We ran MACE-MPA-0+D3(BJ) (machine-learned potential) on Hf3PtS7Se in P3m1 and found that its ΔHf is -1.3 eV atom⁻¹.

When SiP2O6F2 in No. 147 is calculated with DFT-LDA, the conduction-band effective mass is 0.98 m₀.